{"compound": "SrWO2N", "space_group": "Imma", "method": "DFT-PBE", "cell volume per atom [Å³/atom]": 13}
{"compound": "NiWN2", "space_group": "P63/mmc", "method": "DFT-r2SCAN", "density [g/cc]": 11.79, "formation energy ΔEcp relative to the most competing phases [meV/atom]": 30, "cohesive energy per atom [eV/atom]": 5.87, "D(EF) [per eV per atom]": 0.11}